PET-OMat-S (machine-learned potential) predicts that Ta<sub>2</sub>TiMo<sub>9</sub> in Immm, no. 71 has a volume of 16.1 Å³ per atom.